{"compound": "organosilicate glass (SiCOH) with two methyl groups to three Si (modelled as Si27C18O45H54)", "system": "reaction Si-O + NH3 → Si-NH2 + H-O of one molecule with one Si-O bond, at one 1.61 Å bond picked as typical, with the attacked Si bonded to 4 O, and the leaving O to 2 Si at an angle of 145° to the bond", "method": "rev-vdW-DF2 on r2SCAN+rVV10 geometries", "remark": "not checked against measurements; the glass is a bond-switching model", "reactant complex energy with respect to the isolated molecule and the empty glass [eV]": -0.31}